Simulation summary

| formula | method | interfacial distance [Å] |
|---|---|---|
| Pt (001) on GeO2 (0001) (quartz type) | r2SCAN+rVV10 | 2.93 |
| Cu (111) on Si-terminated X1 oxyorthosilicate-type La2SiO5 (010) | r2SCAN+rVV10 | 1.73 |
| CuZn(110) on CuAlO2(01−12) (delafossite structure) | r2SCAN+rVV10 | 1.82 |
| Pt (001) on FeB-type TiB (210) | r2SCAN+rVV10 | 1.52 |
| Na (110) on HfO2 (−111) (baddeleyite type) | r2SCAN+rVV10 | 1.69 |
| Au (111) on wolframite-type MgWO4 (−111) | r2SCAN+rVV10 | 2.43 |
| Co (0001) on spinel-type ZnAl2O4 (001) | r2SCAN+rVV10 | 2.21 |
| Ir (111) on MnP-type NiSi (011) | r2SCAN+rVV10 | 1.74 |
| Au (111) on Sr-terminated orthorhombic perovskite-type SrHfO3 (101) | r2SCAN+rVV10 | 2.57 |
| Cr (110) on rock salt-type ZrC (110) | r2SCAN+rVV10 | 1.54 |
| Ti(0001) on TiN(110) (rock salt structure) | r2SCAN+rVV10 | 1.85 |